{"compound": "monoclinic Ag4OF2", "space_group": "C2/m, No. 12", "method": "r²SCAN", "elastic constant (C11) [GPa]": 133, "elastic constant (C12) [GPa]": 57.2, "elastic constant (C13) [GPa]": 83.4, "elastic constant (C22) [GPa]": 92.0, "elastic constant (C23) [GPa]": 69.3, "elastic constant (C33) [GPa]": 117}
{"compound": "hexagonal YRh3Sn2", "space_group": "P6mm, No. 183", "method": "r²SCAN", "colour CIELAB (L*)": 77, "colour CIELAB (a*)": 5, "colour CIELAB (b*)": 8, "colour CIELAB (C*)": 9}
{"compound": "tetragonal Ca2Rh4GeSb3", "space_group": "P-4m2, No. 115", "method": "r²SCAN", "mean Bader charge (Ca) [e]": 1.44, "mean Bader charge (Rh) [e]": -0.80, "mean Bader charge (Ge) [e]": 0.07, "mean Bader charge (Sb) [e]": 0.08}
{"compound": "In6IBr5", "space_group": "C2/m", "method": "r2SCAN+rVV10", "band centre from the valence band top (filled shells, Br 4p) [eV]": -3.42}
{"compound": "trigonal Fe2Ga3", "space_group": "P-3m1, No. 164", "method": "r²SCAN", "elastic constant (C11) [GPa]": 192, "elastic constant (C12) [GPa]": 85.8, "elastic constant (C13) [GPa]": 35.2, "elastic constant (C33) [GPa]": 277, "elastic constant (C44) [GPa]": 51.1, "elastic constant (C14) [GPa]": -12.5}
{"compound": "cubic Li2AgSn", "space_group": "Fm-3m, No. 225", "method": "r²SCAN", "calculated band gap with spin-orbit coupling [eV]": 0.00}
{"compound": "rhombohedral NaTl3Np3S8", "space_group": "R-3m, No. 166", "method": "r2SCAN+rVV10", "other spins edge below the valence band top [eV]": 0.00, "other spins edge above the conduction band bottom [eV]": 0.11}
{"compound": "orthorhombic Ta4VRu3", "space_group": "Pmmm, No. 47", "method": "r²SCAN", "absorption of a small sphere in water (400 to 700 nm) [μm²/μm³]": 9.3, "absorption of a small sphere in water (700 to 1350 nm) [μm²/μm³]": 3.5}